Compound & Space group & System & Functional & Work function [eV] \\
\hline
CaLa2Sb2(114) surface & #139 & - & r2SCAN+rVV10 & 3.17 \\
Pd5Cd3 & I4/mmm & (116) surface & r2SCAN+rVV10 & 4.42 \\
Li2NiGa(110) surface & #216 & treated as non-magnetic & DFT-r2SCAN & 3.78 \\
In11S16(001) surface & #115 & - & r2SCAN+rVV10 & 4.42 \\
Hf2Pd3Zn & P-3m1 & (0001) surface & DFT-r2SCAN & 4.57 \\
HfTaRe(011) surface & #74 & - & DFT-r2SCAN & 3.02 \\
Ta3Al(221) surface & #63 & - & DFT-r2SCAN & 4.64 \\
GdPb(101) surface & #123 & - & DFT-r2SCAN & 3.61 \\
Ti2Ge3(110) surface & #64 & - & DFT-r2SCAN & 4.50 \\
Y5MgIn3(11-22) surface & #193 & - & DFT-r2SCAN & 3.53 \\
SrCdBi2(105) surface & #139 & - & DFT-r2SCAN & 3.63 \\
CaGa & Cmcm & (150) surface & r2SCAN+rVV10 & 2.94 \\
MnPd2(012) surface & #62 & - & DFT-r2SCAN & 4.42 \\
Li2Ni3Zn4 & P-3m1 & (10-11) surface, no spin & DFT-r2SCAN & 3.29 \\
TiSCl & Pmmn & (012) surface & r2SCAN+rVV10 & 5.27 \\
Li3Ir(010) surface & #62 & - & DFT-r2SCAN & 2.64 \\
CaPb2RuO6 & R-3 & (10-14) surface & DFT-r2SCAN & 5.48 \\
Sn6S5(11-1) surface & #12 & - & r2SCAN+rVV10 & 3.93 \\
MnCo2Ga4 & P4/mmm & (112) surface & DFT-r2SCAN & 4.62 \\
Hf3Ti2Al3(11-20) surface & #166 & - & DFT-r2SCAN & 4.34 \\
Hf2CuGe4 & Cmcm & (151) surface & r2SCAN+rVV10 & 4.48 \\
Tl2Cu2ZrTe4(40-3) surface & #12 & - & r2SCAN+rVV10 & 4.49 \\
NaSr3 & Pm-3m & (211) surface & DFT-r2SCAN & 2.60 \\
Ni5Ru2(221) surface & #15 & - & DFT-r2SCAN & 4.88 \\